First-principles data

Calculations on Co2LuSi2 in I4/mmm, no. 139 with DFT (PBE) yield a theoretical band gap of 0.0 eV.

Calculations on S2Br2Cl2O3 in P-1, no. 2 with r²SCAN+D4 yield a volume of 23 Å³/atom.

With r2SCAN meta-GGA, we obtain for Tl2TeO6 in P-31m, no. 162 a volume of 13 Å³/atom.

Calculations on TiScC2 in R-3m, no. 166 with DFT (PBE) yield a net magnetic moment of 0.0 μB/atom.